Compound & Symmetry & System & Theory & Remark & Mean electron effective mass [m_e] \\
\hline
ordered W$_{0.5}$Mo$_{0.5}$O$_3$ & Amm2 & at 6 gigapascals & PBEsol & doubtful & 0.42 \\
HfGeO$_4$ & P$\bar{4}$m2 & at 3 gigapascals & r2SCAN & - & 0.29 \\
Tl$_2$LiInCl$_6$ & P4/mmm & - & PBEsol & - & 0.59 \\
tetragonal PbTiO$_3$ & P4mm & - & PBEsol & doubtful: the result may have an error that comes from the set-up or the analysis & 0.83 \\
PtTe$_2$ & - & sheet & PBEsol & doubtful & 0.21 \\
SnSi$_5$ & Imm2 & at 1.5 gigapascals & BLYP & - & 0.28 \\
Bi$_2$Te$_3$ & - & sheet, +3% uniaxial strain along the shortest lattice vector, other dimensions fixed & PBEsol & - & 0.08 \\
GaAlB$_2$N$_4$ & Cm & biaxially strained by -2% in the (100) plane & r2SCAN & - & 0.68 \\
YScBN$_3$ & Imm2 & - & PBEsol & - & 0.44 \\
Sb$_2$O$_3$ & Fdd2 & - & PBEsol+D3 & doubtful: it relaxed to a cell whose proportions differ from the given one's by over 8% & 0.72 \\
ordered AlP$_{0.25}$Sb$_{0.75}$ & Pmm2 & biaxially strained by +2% in the (001) plane & PBE+D3 & - & 0.18 \\
defect chalcopyrite HgGa$_2$Se$_4$ & I$\bar{4}$ & (110)-plane biaxial strain: -3%, cell clamped out of plane & PBE+D3(BJ) & - & 0.11 \\
hexagonal Na$_3$Sb & P6$_3$/mmc & - & PBE+D3 & - & 0.07 \\
ZrO$_2$ & Pca2$_1$ & biaxially strained by +2% in the (100) plane & LDA & doubtful & 1.60 \\
Ba$_3$SnTi$_2$O$_9$ & Cmmm & - & revTPSS & - & 2.20 \\
Cd4Te3Se & P-43m & +1.8% shear strain between [001] and [110] & LDA & - & 0.04 \\
NaFeSn$_2$O$_6$ & C2/c & (001)-plane biaxial strain: +1.6%, cell clamped out of plane & PBEsol & not the ground state & 1.87 \\
ScCu$_2$InO$_4$ & C2/m & - & PBE+D2 & - & 0.52 \\
MgZn$_6$O$_7$ & Imm2 & biaxially strained by +2% in the (001) plane & r2SCAN+D4 & - & 0.21 \\
Y$_2$PF$_3$ & Cmmm & at 2 gigapascals & r2SCAN & - & 0.89 \\
Al2 Lu1 O6 Y1 & P$\bar{3}$m1 & - & PBE & - & 0.39 \\
alpha-SnCN2H5I3 & Amm2 & +1.5% uniaxial strain along [010] & PBEsol+D3(BJ) & - & 0.21 \\
VCl$_2$ & C2/m & - & LDA & - & 1.56 \\
Li$_2$NiZrO$_4$ & C2/m & -2.4% uniaxial deformation along [010] & PW91 & doubtful & 2.35 \\